First-principles data

Q: What does BEEF-vdW give for substitutional Si on the C site in H-phase Ti2AlC (on 1 of 8 sublattice sites)?
A: The near-Fermi-level density of states (DOS, window half-width ≈ 0.4 eV) is 0.449 states/eV per atom.

Q: What does GW (G0W0 from r2SCAN) give for Ca4PAsBr2 (#10)?
A: The computed width of the largest electronic gap close to EF is 2.685 eV and the computed energy separation between the highest filled and lowest empty states is 2.685 eV.

Task: estimate the Stillinger-Weber (force field) result for Cd6Zn6S9Te2Se (#157).
Answer: G_Hill 36.97 GPa, modulus of elasticity (Hill average) 95.43 GPa, largest normal-mode wavenumber at the simulation cell's Brillouin-zone center 438.0 cm⁻¹, mixing energy relative to Cd2Zn2S3Se and Cd2Zn2S3Te in the P3m1 structure -0.250 meV per atom, ν (Hill average) 0.291 and speed of sound (longitudinal, polycrystalline) 5.061 km/s

Task: estimate the HSE06 result for YCuP(11-20) (#187) (thickness t = 11.7 Å) (remark: doubtful).
Answer: near-Fermi-level density of states (DOS, window half-width ≈ 0.2 eV) 0.459 states/eV per atom

Q: What does PBEsol give for Hg2ZnS3 (#36)?
A: The formation energy per atom is -0.40 eV/atom.

Q: What does r2SCAN give for substitutional Fe on the Co site (site 2 of 4) in Sc3Co8Cu (#8) (on 1 of 24 sublattice sites)?
A: The near-Fermi-level density of states (DOS, window half-width ≈ 0.4 eV) is 0.797 states/eV per atom, the spin polarization P close to the Fermi level is -55.34 %, the total magnetization of the cell is 32.48 μ_B and the largest single-site spin moment (m_max) is 2.706 μ_B.

Task: estimate the r2SCAN result for substitutional Ag on the Mg site in Cs3MgH5 (#140) (on 1 of 4 sublattice sites) (remark: doubtful: it includes the strain energy of another functional's geometry).
Answer: ΔE_sub 2.71 eV

Task: estimate the HSE06 result for La2P2SeS (Pnma).
Answer: mixing energy relative to LaPS and LaPSe in the Pnma structure 18.87 meV per atom